Calculated properties

wurtzite gallium arsenide by r²SCAN -> computed Eg^dir 0.97 eV; vs observed: GaAs (ZnS type, F-43m): band gap = 1.35 eV (298 K)
MnAs₂O₆ [P-31m] by HSE -> computed Eg^dir 3.76 eV
InAsTe₃ [P2₁/m] by HSE -> computed Eg^dir 0.48 eV
GaAlN₂ [P3m1] by HSE -> computed Eg^dir 4.05 eV
SrSiTeO₆ [P312] by HSE -> computed Eg^dir 5.76 eV, volumetric mass density 4.89 g/cm³, energy above the lowest-energy combination of other phases 14 meV per atom
olivine-type Ca₂SiSe₄ by HSE -> computed Eg^dir 3.46 eV, volumetric mass density 3.51 g/cm³, energy above the lowest-energy combination of other phases 1 meV per atom
Rb₂Mn₃O₄ [Ibam] by HSE -> computed Eg^dir 2.40 eV
strontium lutetium oxide [Pnma] by HSE -> computed Eg^dir 5.30 eV, computed energy gap including spin-orbit interaction 5.28 eV
PdTeIBr [P-1] by HSE -> computed Eg^dir 0.95 eV
γ-indium(III) selenide [P6₁] by HSE -> computed Eg^dir 1.95 eV, computed energy gap including spin-orbit interaction 1.86 eV; vs observed: band gap = 1.81 eV (γ)
MgSb2Te4 [R-3m] by HSE -> computed Eg^dir 0.88 eV, computed energy gap including spin-orbit interaction 0.60 eV
Ruddlesden-Popper Ba2PbO4 [I4/mmm] by HSE -> computed Eg^dir 3.11 eV